Simulation summary

formula  case  method  remark  result
polar orthorhombic (Pca21) ZrO2 with Y on 12.5% of the cation sites and compensating vacancies on 3.12% of the O sites  clamped to the polar phase's (111) plane at 0% biaxial strain, in its own lowest orientation, one quasi-random Zr28Y4O62 cell  LDA  not checked against measurements  shortest edge of the pseudocubic cell 5.061 Å; middle edge of the pseudocubic cell 5.108 Å; longest edge of the pseudocubic cell 5.217 Å
reaction TiCpCl3* → TiCpCl2* + Cl* on Al-terminated Al3Ti(110) precovered with 2.9 CH3CH(CH2)CH3 per nm²  supercell area of 1.4 nm²  harmonic transition-state theory on rev-vdW-DF2  this method missed its lab check on clean surfaces' barriers; the program warned about an electronic state; the layer rearranges into a higher form than its reference, and a lower one may exist; the search may have missed a lower arrangement of the layer; may be too fast, as any rise to the separated fragments isn't counted  log10 of the forward rate constant in s⁻¹ (200 °C) 6.3; log10 of the forward rate constant in s⁻¹ (300 °C) 7.1; log10 of the forward rate constant in s⁻¹ (400 °C) 7.7
Zn(C2H5)(acac)(ads) on Pt(111)  acac: acetylacetonate  rev-vdW-DF2  a bond is so stretched that an adsorbate may be little more than its pieces; a pose with a barely broken bond is lower; some starts fell apart, so it may be short-lived  shortest bond from adsorbate Zn to surface Pt 2.47 Å; shortest bond from adsorbate C to surface Pt 2.12 Å; shortest bond from adsorbate O to surface Pt 2.21 Å; longest C-C bond length within the adsorbate 1.52 Å; longest Zn-O bond length within the adsorbate 2.10 Å; longest C-O bond length within the adsorbate 1.37 Å
amorphous Ta2O5 with 4.7 OH/nm²  reaction O-Hf(NMe2)3* + H2O → O-Hf(NMe2)2(OH)* + HNMe2 (co-reactant's ligand exchange; following O-H* + Hf(NMe2)4 → O-Hf(NMe2)3* + HNMe2; the grafted Hf is bonded to one O and one OH of the surface), 1.27 nm² supercell  ωB97M-V//r²SCAN+rVV10  r2SCAN+rVV10 missed its lab check on barriers; a barrierless path may exist; a lower path may exist; one patch of a glass that a learned potential made; other bonds change too; the starting surface has a lower form  reverse barrier (from the adsorbed products) 1.22 eV; overall barrier (largest rise from any state to a later one, desorption included) 0.52 eV